Computed values

* Tl₂ZrSe₃ (P2₁/m), (010)-oriented surface, t_film = 6.0 Å: HSE06 hybrid DFT calculated lowest direct band-gap energy E_dir 2.150 eV
* LaFeSi₂ (Cmcm), (100)-oriented surface, t_film = 8.2 Å: optB88-vdW magnetization M 0.4 μB/atom
* PdAu2In (I-4m2), (100) surface, 10.3 Å film: HSE06 hybrid DFT work function φ 4.6 eV
* TiZr3Pd2 (P4mm): DFT (PBEsol) N(E) within ~0.4 eV of E_F 0.772 states/eV per atom, Voigt–Reuss–Hill shear modulus 51.58 GPa, E_Hill 137.8 GPa, C11 213.0 GPa, C12 94.21 GPa, C13 120.0 GPa
* MnFeAl₂, film with its surfaces parallel to the (110) planes, ≈8 Å thick, Al → In substitution at the outermost Al sites: HSE06 hybrid DFT (remark: doubtful) work function φ 4.1 eV
* lacunar spinel V₄GeSe₈, (001)-oriented surface, t_film = 15.1 Å: HISS calculated electronic band gap 0.0 eV
* TbPtP (P6̄m2), (112̄0)-oriented surface, t_film = 10.2 Å: DFT (PBEsol) magnetization M 2.0 μB/atom
* La3Ni2N3SbP (Cmcm): HSE06 hybrid DFT volume 17 Å^3/atom
* Sc₄Te₄Se (C2/m), (110)-oriented surface, t_film = 11.3 Å: DFT (PBEsol) surface energy γ 1.0 J/m^2
* CoAs2O6 (P-31m): PET-OMat-S (machine-learned potential) (remark: not the ground state) volume 10 Å^3/atom
* Ti₄NbAl₅ (Cm): DFT (PBEsol) N(E) within ~0.4 eV of E_F 0.774 states/eV per atom
* double perovskite MgLa₂GeO₆, Nb replacing Ge, 1/4 substitution: r²SCAN+rVV10 ΔE_sub -1.7 eV
* Ga3B2NP4 (R3m), (11-20) surface, 3.4 Å film: r2SCAN meta-GGA average nearest-neighbour interatomic distance 1.907 Å, vertical distance between the film's topmost and bottommost nuclei 2.605 Å, separation of the closest pair of atoms 1.827 Å
* K₂AgAuS₂ (Amm2): DFT (PBEsol) calculated electronic band gap 0.7 eV
* RbKS (Pnma): N12-SX calculated electronic band gap 3.3 eV
* 1T-PdSe₂ (P3̄m1), two-dimensional structure, N = 4 layers: r²SCAN+D3(BJ) cleaving energy 0.7 J/m^2
* SnGe₁₄C (P3m1), neutral vacant Sn site, calculated in a cell of 64 atoms: GFN1-xTB (tight binding) N(E) within ~0.4 eV of E_F 0.298 states/eV per atom
* CaAuZn₃, film with its surfaces parallel to the (100) planes, ≈8 Å thick, Au → Cu substitution at the outermost Au sites: DFT (PBEsol) N(E) within ~0.2 eV of E_F 0.522 states/eV per atom
* LuZnSn₂ (P4/nmm): HSE06 hybrid DFT (remark: doubtful: it includes the strain energy of another functional's geometry) enthalpy of formation -0.4 eV atom⁻¹
* Mg2PtGaO6 (R3), neutral O vacancy (site 1 of 2), 40-atom cell, from the pure elements: DFT (PBEsol) defect formation enthalpy ΔH_f 2.5 eV
* Ta₃Ge₂ (P4/mbm), (100)-oriented surface, t_film = 10.2 Å: DFT (PBEsol) surface energy γ 2.3 J/m^2
* Mn₂ZrGe₂ (I4/mmm), (100)-oriented surface, t_film = 3.8 Å: DFT-LDA magnetization M 1.4 μB/atom
* Hf₂ZrPd₄As₄ (I4̄2m): DFT (PBEsol) highest Gamma-point phonon wavenumber of the calculated cell 232.9 cm-1
* keutschite (AgCu₂AsS₄), neutral interstitial H atom, calculated in a cell of 40 atoms: r2SCAN meta-GGA maximum change in position of a host atom 0.819 Å
* V₄AuC₂S (P6̄m2), neutral S on the Au site, supercell size: 32 atoms, reference: pure elements: PET-MAD-S 1.6 (machine-learned potential) defect formation enthalpy ΔH_f -0.6 eV
* Na₄MgSi₂Se₆ (C2), neutral Mg on the Na site (site 3 of 4), calculated in a cell of 26 atoms: TPSS total spin magnetic moment of the cell 0.960 μB, largest on-site spin moment 0.084 μB
* Mo4TeSe2S5, sheet: sX-LDA (remark: doubtful) IP 5.8 eV
* CsAsH₂ (Cm), (010)-oriented surface, t_film = 5.9 Å: HSE06 hybrid DFT IP 3.8 eV
* In₂GaAl₂As₅ (C2): SevenNet-0 (machine-learned potential) enthalpy of formation -0.4 eV atom⁻¹
* TaRuCu₂ (I4/mmm), (100)-oriented surface, t_film = 5.4 Å: HSE06 hybrid DFT calculated electronic band gap 0.0 eV
* Fe₇InN₂ (Fm3̄m), Si replacing In, 1/4 substitution: r2SCAN meta-GGA (remark: doubtful) total spin magnetic moment of the cell 69.44 μB
* NiAl (P-3m1), neutral Al-on-Ni antisite (next to 3 Al and 9 Ni), 54-atom cell: DFT (PBEsol) N(E) within ~0.4 eV of E_F 0.989 states/eV per atom, spin polarization around the Fermi energy -17.21 %, largest on-site spin moment 0.405 μB